Simulation summary

Formula, Case, Method, Remark, Breaking Ru-C bond distance at the TS [Å], "Imaginary frequency of the transition state (magnitude, rigid slab) [cm⁻¹]", net QTAIM charge on the adsorbate in the transition state [e], Zero-point energy correction to the forward activation energy [eV]
fragmentation of surface-bound Ru(CO)4 into Ru(CO)3 and CO adsorbates on Al-terminated RuAl(100) after preadsorption of 22.3 × 10¹⁴ Ru atoms/cm², supercell area of 1.07 nm², rev-vdW-DF2, the layer has a lower arrangement that the search missed; the layer rearranges into a lower form than its reference; the layer is metastable, 2.44, 116, -0.85, 0.00
reaction Ru(Me-amd)2(CO)2* → Ru(Me-amd)2(CO)* + CO* on Ru(0001) precovered with 5.0 O per nm², "1.59 nm² cell, Me-amd: N,N'-dimethylacetamidinate", rev-vdW-DF2, -, 2.71, 228, -0.75, -0.04